Task: estimate the EAM (force field) result for MgPt5 (Cmmm) (uniaxially strained by +0.75% along [100]).
Answer: strain energy per atom 0.269 meV/atom and σ_uniaxial (tensile > 0) 0.742 GPa

Task: estimate the LDA result for NaAg3ZrSe4 (P-43m).
Answer: harmonic mean of the directional hole effective masses 0.618 mₑ

Task: estimate the HSE06 result for Pb2AlNbO6 (I4/m).
Answer: bulk elastic modulus 189 GPa

Task: estimate the HISS result for BaAs2InS4 (I222).
Answer: V/N 24.2 Å3/atom

Q: What does r2SCAN give for V2SnPtS8 (P3m1)?
A: The net spin moment is 0.17 μB per atom.

Task: estimate the HSE06 result for La3GeTe2 (P-3m1).
Answer: near-Fermi-level density of states (DOS, window half-width ≈ 0.2 eV) 0.330 states/eV per atom

Task: estimate the PBEsol result for BaGaAlSe4 (P4/nbm) ((001) in-plane biaxial strain of +1.5%).
Answer: strain energy per atom 1.914 meV/atom and ⟨σ∥⟩ (tension positive) 0.843 GPa

Task: estimate the r2SCAN result for A15 V3Si (Pm-3n).
Answer: lowest Γ-point phonon frequency excluding acoustic modes (imaginary reported as negative) 86.56 cm^-1

Task: estimate the r2SCAN result for ordered Ga0.5Al0.5P (C2/m).
Answer: lowest Γ-point phonon frequency excluding acoustic modes (imaginary reported as negative) 80.00 cm^-1, κl,avg (300 K) 34.72 W/mK and mean phonon thermal conductivity κph at room temperature, excluding phonon-isotope scattering 35.71 W/mK

Task: estimate the GW (G0W0@HSE06) result for ScSbO4 (P21/c).
Answer: calculated band gap 4.90 eV

Q: What does r2SCAN give for BaCo2F6 (P-31m) (uniaxially strained by +2.4% along [11-20])?
A: The lowest Γ-point phonon frequency excluding acoustic modes (imaginary reported as negative) is 69.88 cm^-1.

Q: What does HSE06 give for ordered W0.25Mo0.75C (Pmm2)?
A: The formation energy from the elements is -0.19 eV/atom.

Task: estimate the r2SCAN result for ordered Mg0.8Cd0.2O (C2/m).
Answer: formation energy from the elements -2.62 eV/atom

Q: What does r2SCAN+D3(BJ) give for K2InH5 (P4/mmm) (remark: without LO-TO splitting)?
A: The highest phonon wavenumber at q = 0 (without LO–TO splitting) is 1467 cm^-1.

Q: What does PET-OMat-S (machine-learned potential) give for CsMg2Cd2Bi3 (P4mm)?
A: The lowest Γ-point phonon frequency excluding acoustic modes (imaginary reported as negative) is 15.35 cm^-1.

Task: estimate the HISS result for Sn3TeSe8 (R-3m).
Answer: calculated band gap 0.39 eV

Task: estimate the rVV10 result for ordered GaTe0.25Se0.75 (Pm).
Answer: G_VRH 15.95 GPa, VRH-averaged elastic modulus E 40.42 GPa, maximum zone-centre vibrational frequency of the computational cell 278.7 cm^-1, energy relative to the composition-weighted average of GaSe and GaTe in their R3m forms 14.45 meV/atom and Hill-averaged Poisson ratio 0.267

Task: estimate the LDA result for Hg2AsI2 (P-1).
Answer: calculated minimum vertical band gap 1.674 eV

Task: estimate the PBEsol result for VW2S4 (C2/m).
Answer: bulk elastic modulus 123 GPa

Q: What does HSE06 give for TaPtPd4 (P2/m)?
A: The near-Fermi-level density of states (DOS, window half-width ≈ 0.4 eV) is 0.382 states/eV per atom.

Task: estimate the LDA result for ScGa3Se2Te4 (R3m) (on the lattice of ScSb3Se2Te4).
Answer: calculated band gap 0.00 eV

Q: What does r2SCAN give for NaScO2 (I-42d)?
A: The calculated minimum vertical band gap is 4.588 eV.

Task: estimate the vdW-DF2 result for TlNbO4 (P2/c).
Answer: V/N 14.0 Å3/atom

Task: estimate the SCAN result for SrCu2Cd (R-3m).
Answer: near-Fermi-level density of states (DOS, window half-width ≈ 0.2 eV) 0.398 states/eV per atom and average band velocity magnitude at EF 8.022 10⁵ m/s

Q: What does LDA give for SiTe2 (C2/c)?
A: The maximum zone-centre vibrational frequency of the computational cell is 406.4 cm^-1.

Task: estimate the PBEsol+DMFT result for MgCoGe (P4/nmm) (-0.75% biaxial strain in the (001) plane).
Answer: largest local d moment surviving at long times in the paramagnet 0.152 μ_B, maximum equal-time d-shell moment 1.369 μ_B and quasiparticle mass enhancement 1.276

Task: estimate the LMBJ result for Cs2KRhH6 (Fm-3m).
Answer: average electron effective mass 1.02 mₑ

Task: estimate the SevenNet-0 (machine-learned potential) result for Hf2TiSi6 (C222) (remark: without LO-TO splitting).
Answer: highest phonon wavenumber at q = 0 (without LO–TO splitting) 347 cm^-1

Task: estimate the PBEsol result for CaGa2Te4 (Cccm).
Answer: V/N 30.2 Å3/atom

Task: estimate the DD-r2SCANH result for KNaAu2Te2 (Amm2).
Answer: calculated band gap 2.81 eV

Task: estimate the HSE06 result for SnPbGe2Si8 (P1) ((010) in-plane biaxial strain of -1.2%).
Answer: calculated minimum vertical band gap 1.009 eV, strain energy per atom 3.581 meV/atom and ⟨σ∥⟩ (tension positive) -2.114 GPa

Task: estimate the r2SCAN+D3(BJ) result for I3F (Cmc21).
Answer: harmonic mean of the directional hole effective masses 1.712 mₑ